Simulation summary

| Compound | Space group | Case | Method | Remark | Result |
|---|---|---|---|---|---|
| Ga2Ni6O9 | P-31m | - | DFT-HSE06 | - | calculated least direct gap 4.32 eV; density 6.52 g/cm³; energy above competing phases 68 meV/atom |
| HgLi2S2 | Pna21 | - | r²SCAN+rVV10 | - | bulk modulus 23 GPa |
| SnCsTe2 | P4/nmm | (201) surface plane | r²SCAN+rVV10 | perhaps lowered by a distortion | surface energy 0.2 J/m² |
| AsPS3 | P21/c | start: r²SCAN | GW (G0W0 from r²SCAN) | - | calculated band gap 3.0 eV |
| Ti3C2As | P63/mmc | - | DFT-PBEsol | - | magnetic moment 0.0 μB per atom |
| IrInS3 | R3m | - | DFT-HSE06 | - | calculated band gap 1.7 eV |
| gamma′-PtFe3N | - | (111) surface plane | DFT-r2SCAN | - | work function 5.3 eV |
| HgZn3Ga4As4Te4 | Pm | - | G0W0 with spin-orbit coupling | - | calculated band gap 1.1 eV |
| Al2SrBa2As2P2 | C2/c | - | DFT-r2SCAN | - | density 4.18 g/cm³; cohesive energy 4.05 eV/atom |
| HgIn2P4S12 | P2 | - | r²SCAN+rVV10 | - | formation energy -0.4 eV per atom |
| InHf8Si8Sb4Te4 | Cmmm | - | r²SCAN+rVV10 | - | formation energy -0.6 eV per atom |
| Sn6TiGa16NiO40 | P1 | - | r²SCANh | - | formation energy -2.0 eV per atom |
| U2Mo2C3 | C2/m | - | DFT-r2SCAN | - | magnetic moment 0.0 μB per atom |
| ordered Cu2Se2.5S0.5 | Pmmn | - | DFT-r2SCAN | - | calculated band gap 0.0 eV |
| KY2SbTe2 | P-3m1 | - | DD-RSH-CAM with spin-orbit coupling | - | calculated band gap 0.6 eV |
| Ni3InN | Cmcm | (130) surface, no spin | DFT-r2SCAN | - | work function 4.5 eV |
| stannite Cu2ZnGeS4 | I-42m | (001) surface | DFT-r2SCAN | - | surface energy 0.5 J/m² |
| Th2CsTe3 | P4/mmm | - | DFT-r2SCAN | - | bulk modulus 49 GPa |
| W2Y4CaO12 | C2/m | - | DFT-r2SCAN | - | calculated band gap 1.9 eV |
| In2TlRbTe4 | P4/mcc | - | r²SCAN+rVV10 | - | magnetic moment 0.0 μB per atom |
| Bi8Pb4TlNi4 | Pm | - | DFT-r2SCAN | - | bulk modulus 18 GPa |
| MoW2Ta | P1 | (021) surface plane | DFT-r2SCAN | - | surface energy 3.3 J/m² |
| Nb5N6 | P63/mcm | (10-12) surface plane | RPBE | - | adsorption energy of H by RPBE -0.57 eV; adsorption energy of OH by RPBE -1.56 eV; adsorption energy of H less that of OH by RPBE 1.00 eV |
| ZnBeTe2 | R3m | - | HSEsol | - | formation energy -0.5 eV per atom |
| HfAuMgAgO4 | Pmma | - | DFT-r2SCAN | - | shear modulus 44 GPa; Young's modulus 119 GPa |
| Mn4Co17Ag14O42 | P3 | - | r²SCAN+U+rVV10 | the magnetic order is undecided | magnetic moment 0.2 μB per atom |
| Sr3Cs2Si4Te4O24 | R-3 | - | r²SCAN+rVV10 | - | bulk modulus 62 GPa |
| Ga2Li2Ge2Si8Se3 | P-3m1 | - | r²SCAN+rVV10 | - | magnetic moment 0.0 μB per atom |
| PbTi2O6 | C2/m | - | G0W0 with spin-orbit coupling | - | calculated band gap 2.3 eV |
| PtRbCs5Te2 | Pnma | (102) surface plane | r²SCAN+rVV10 | may be polar | surface energy 0.3 J/m² |
| NbMgLaBaO6 | R3 | - | DFT-r2SCAN | - | density 6.17 g/cm³; energy above competing phases 25 meV/atom; cohesive energy 6.41 eV/atom |
| PdBe26S27 | F-43m | - | DFT-r2SCAN | - | formation energy -1.2 eV per atom |